[r2SCAN+D3(BJ)] 1T-VS2 (P-3m1), Cd substituting for V, 1 in 9: lattice constant a = 3.314 Å, lattice constant c = 5.622 Å, mean distance from the doped site to its 6 nearest neighbours = 2.550 Å, change in volume per atom = 2.774 %